DFT results

GFN1-xTB (tight binding) run on 2H-CSi finished: ΔE relative to R3m = 23.85 meV atom⁻¹